When CdHgS2Te8Zn8 (space group #8) is calculated with DFT (LDA) (remark: doubtful: it includes the strain energy of another functional's geometry), the alloy formation enthalpy from the R3m parent compounds HgZn4STe4 and CdZn4STe4 is 0.011 meV atom⁻¹.